At the r²SCAN+rVV10//rev-vdW-DF2 level, the reaction CH2CHC* → CHCHC* + H* on N-terminated ε-TaN(10-11) (remark: the same calculation in rev-vdW-DF2 missed its lab check) shows an activation barrier from the adsorbed reactant of 1.32 eV.
At the RPBE//rev-vdW-DF2 level, the reaction Hhfac* → hfac* + H* on Ir(111) (Hhfac: hexafluoroacetylacetone (enol), hfac: hexafluoroacetylacetonate) (remark: the reactant is unbound in this method, so this means little) shows an activation barrier from the adsorbed reactant of 0.60 eV.
According to optB88-vdW//rev-vdW-DF2, the reaction CNH2* → CNH* + H* on Ru(0001) (remark: the same calculation in rev-vdW-DF2 missed its lab check) has an activation barrier from the adsorbed reactant of 1.23 eV.
At the r²SCAN+rVV10//rev-vdW-DF2 level, the reaction SiH3N(CH3)2* → SiH2N(CH3)2* + H* on Si-terminated C54-TiSi2(111) (remark: the same calculation in rev-vdW-DF2 missed its lab check) shows an activation barrier from the adsorbed reactant of 0.01 eV and an energy of the transition state relative to the gas-phase reactant of -1.10 eV.
At the optB88-vdW//rev-vdW-DF2 level, the F-transfer step from adsorbed Al(CH3)F2 to the Rh(211) surface, Al(CH3)F2* → Al(CH3)F* + F* (remark: the same calculation in rev-vdW-DF2 missed its lab check) shows an activation barrier from the adsorbed reactant of 0.97 eV and an energy of the transition state relative to the gas-phase reactant of -0.89 eV.
At the RPBE//rev-vdW-DF2 level, CH3CH_ad → CH3_ad + CH_ad on NiSi(010) (Ni/Si-term., b < a < c) (remark: the surface itself rearranges) shows an activation barrier from the adsorbed reactant of 1.76 eV.
According to RPBE//rev-vdW-DF2, the reaction Mo(PhEt)2* → Mo(PhEt)* + PhEt* on Mo(321) (PhEt: ethylbenzene) (remark: the barrier may be too low, as DFT didn't follow the whole path) has an activation barrier from the adsorbed reactant of 0.27 eV and an energy of the transition state relative to the gas-phase reactant of -2.62 eV.
According to r²SCAN+rVV10//rev-vdW-DF2, MoOCl2* dissociation to MoCl2* + O* over the hexagonal MoSi2(10-11) surface with Si termination (remark: the same calculation in rev-vdW-DF2 missed its lab check) has an activation barrier from the adsorbed reactant of 0.97 eV.